First-principles data

Ba₂ZnB₆O₁₂ (#2) / DFT-r2SCAN / net moment 0.0 μB/atom
Ni₅Al₃ (#166) / DFT-r2SCAN / net moment 0.0 μB/atom
Cs₂CdTeI₂ (#44) / r2SCAN+rVV10 / net moment 0.0 μB/atom
MgB₂ON₂ (#36) / DFT-r2SCAN / net moment 0.0 μB/atom
ZrCo₃Si₂ (#191) / DFT-r2SCAN / net moment 0.0 μB/atom
Mn3Pt5Zn2 (P4/m) / DFT-r2SCAN / net moment 0.0 μB/atom
HgAl₂Se₄ (#121) / DFT-r2SCAN / net moment 0.0 μB/atom
KFeWO₅ (#150) / r2SCAN+U / net moment 0.0 μB/atom
ZnAl₂S₄ (#160) / DFT-r2SCAN / net moment 0.0 μB/atom
CsCo₂Se₂ (#139) / DFT-r2SCAN / net moment 0.0 μB/atom
PmCuSi (#109) / DFT-r2SCAN (remark: 4f moments left out) / net moment 0.0 μB/atom
UPt₄In (#216) / DFT-PBE / net moment 0.0 μB/atom
Li3TaO4 (C2/c) / DFT-r2SCAN / net moment 0.0 μB/atom
ZnMn₂Se₄ (#227) / DFT-r2SCAN / net moment 1.1 μB/atom
Mg2GeSe4 (Pnma) / HSEsol / net moment 0.0 μB/atom
Sr₅(BO₃)₃Cl (#20) / DFT-r2SCAN / net moment 0.0 μB/atom